Computed values

crystal  space group  case  theory  surface energy [J/m²]
C40 TaSi2  -  (10-11) surface, terminated by half a layer of Si, with Si beneath  r2SCAN  2.0
orthorhombic BaSiO3  -  (001) surface, O-terminated, with Ba beneath  r2SCAN  0.5
SnAuCu  #139  (110) surface, terminated by half a layer of Cu, with AuSn beneath  r2SCAN  0.8
Pb3Zr5Sb  #193  (0001) surface, terminated by half a layer of Zr2Sb, with Zr3Pb3 beneath  r2SCAN  1.3
Ga2PdY  #63  (110) surface, terminated by 2 Ga, with Pd beneath  r2SCAN  1.5
V2TaMnO8  #65  (100) surface, terminated by 2 O, with MnTaV2O4 beneath  r2SCAN  0.6
Bi2Pb2Te5  #164  (0001) surface, Te-terminated, with Pb beneath  r2SCAN+rVV10  0.2
beta-LaS2  -  (201) surface, S-terminated, with S and 2 S beneath  r2SCAN  0.6
Al4CoB2O10  #14  (001) surface, O-terminated, with O and Al beneath  r2SCAN+U  1.4
Sr3In4Pb  Cmcm  (001) surface, ending in half a plane of SrPb over Sr  r2SCAN  0.7
Zr4GaSi  I422  (100) surface, ending in half a plane of GaSi over 2 Zr  r2SCAN  2.3
Au2CaSi2  #139  (101) surface, terminated by half a layer of Ca, with Au beneath  r2SCAN  0.9